DFT results

DFT-r2SCAN gives Fe₃CoAl [R3̄m] a V/N of 11.8 Å³/atom.
r2SCANh predicts that Sr₃HfO₅ [I4/mcm] has a V/N of 16.0 Å³/atom.